Calculated properties

crystal & system & functional & remark & result \\
\hline
H_i point defect near the interface of a-HfO$_{2}$ on a-SiO$_{2}$ & 0.8 Å from interface 1 in a-SiO$_{2}$, bonded to 1 O for q = +1 and to 1 Hf for q = -1 & HSE06 & one site in one model; a metastable level; includes a wider rearrangement of the stack; the H stays a proton, with its electrons on the stack's own atoms; not converged with the cell's size; this method missed its lab check & Fermi level above the amorphous HfO$_{2}$ VBM at which charge states 0 and -1 have equal formation energy 2.46 eV; energy from the 0/-1 transition level up to the amorphous HfO$_{2}$ CBM 3.10 eV; Fermi level above the amorphous SiO$_{2}$ VBM at which charge states 0 and -1 have equal formation energy 3.28 eV; energy from the 0/-1 transition level up to the amorphous SiO$_{2}$ CBM 4.19 eV \\
interstitial H near the interface of amorphous HfO2 on amorphous Al2O3 & 1.9 Å into the amorphous Al2O3 from interface 2, bonded to 1 O at charge +1, bonded to 2 Hf at charge -1 & r²SCAN & one site in one model; a metastable level in HSE06; the H stays a proton, with its electrons on the stack's own atoms; the same calculation in HSE06 missed its lab check & Fermi level above the amorphous HfO$_{2}$ VBM at which charge states +1 and 0 have equal formation energy 3.64 eV \\